Crystal	Symmetry	Method	Vacuum work function [eV]	measured
iron monoboride (010) surface	Cmcm, No. 63	r2SCAN meta-GGA	4.43	FeB (Pnma): work function 3.6 eV
Cr<sub>3</sub>Mn<sub>2</sub> (114) surface	I4/mmm, No. 139	r2SCAN+rVV10	3.88	-